Calculated properties

- tetragonal Al₂Ag₂Co in I4mm: PET-OMat-S (machine-learned potential) volume 15 Å³ per atom
- Ti6N in P-31m: DFT (LDA) density of states within about 0.4 eV of the Fermi level 1.002 states/eV per atom
- orthorhombic Mo₂Nb₂Zr in Cmcm: PET-MAD-S 1.6 (machine-learned potential) formation energy 0.0 eV per atom
- Zr4Zn2In5 in P2/m, Hg substituting for Zn, 16.7% Hg: r2SCAN+D3(BJ)-ATM density of states within about 0.4 eV of the Fermi level 0.418 states/eV per atom
- (112̄0) rhombohedral HgMnRb₂Cl₆ surface in R3̄, t_film = 10.9 Å: HSE12s (remark: not the ground state) largest spin moment on one atom 4.612 μB
- (101̄0) rhombohedral Ba₂NF surface in R3̄m, t_film = 8.0 Å: DFT (r2SCAN) mean distance to the nearest neighbour 2.561 Å, distance between the film's outermost nuclei 7.073 Å, shortest distance between two atoms 2.460 Å
- (010) monoclinic Sc₆SiS₅ surface in C2/m, t_film = 5.5 Å: EV93 work function 2.4 eV
- (010) monoclinic AlAgSr₂ surface in P2₁/m, t_film = 11.6 Å: vdW-DF3-opt2 work function 3.0 eV
- rhombohedral SnAu₆Rb₂Si in R3m: hybrid DFT (HSE06) (remark: doubtful: it includes the strain energy of another functional's geometry) formation energy -0.2 eV per atom
- In2SeS in Pmn21, sheet, 3 layers: HSE06+D3 electron affinity 4.4 eV
- monoclinic Cd₈Mg₂S₆Te₃Se in Pm: DFT-PBEsol formation energy -0.6 eV per atom
- tetragonal Rh₂Zr₂SbAs in P4̄m2: GAM shear modulus (Hill average) 57.57 GPa, Young's modulus (Hill average) 149.9 GPa, energy of mixing from ZrRhSb and ZrRhAs in the F-43m structure 18.42 meV/atom, Poisson's ratio (Hill average) 0.301, longitudinal speed of sound in a polycrystal 5.017 km/s, transverse speed of sound in a polycrystal 2.675 km/s
- monoclinic Al₂Cu₂STe₃ in C2, Cl_S defect, 1 of 4 replaced: B3LYP (remark: doubtful) net spin moment of the cell 0.500 μB, largest spin moment on one atom 0.067 μB
- tetragonal Ga₂Co₂Sr in P4/nmm: DFT-PBEsol bulk modulus 95 GPa
- cubic PdScMg₂ in F4̄3m: PET-OMat-S (machine-learned potential) (remark: without LO-TO splitting) highest zone-center phonon 281 cm⁻¹
- SrRuIr2Ga4 in R-3m: PBEsol+DMFT largest lasting moment of a d shell in the paramagnet 0.075 μB, largest instantaneous moment of a d shell 1.423 μB